Crystal	Symmetry	System	Functional	Remark	Result	expt.
FeF₂	P4₂/mnm, #136	under uniaxial strain of +2% in the [110] direction	PBEsol	not the ground state	near-Fermi-level density of states (DOS, window half-width ≈ 0.2 eV) 0.471 states/eV per atom; spin polarization near EF -100 %; max. atomic spin moment ms 3.669 Bohr magnetons; ΔE vs. the undeformed cell 2.274 meV/atom; longitudinal stress in uniaxial tension (+) or compression (−) 3.686 GPa	unstrained FeF2 (P42/mnm): ordered moment 4 μB (for Fe, 23 K)
SrSi2	P-3m1	-	PBE	without LO-TO splitting	highest optical phonon frequency at Γ 402 cm-1	-